Computed values

| Formula | Symmetry | Method | Excess enthalpy over a mechanical mixture of Fddd Sc2Te3 and Fddd Sc2Se3 [meV/atom] |
|---|---|---|---|
| Sc8Te7Se5 | No. 1 | DFT (PBEsol) | 21.13 |
| Sc8Te3Se9 | C2 | hybrid DFT (HSE06) | 16.62 |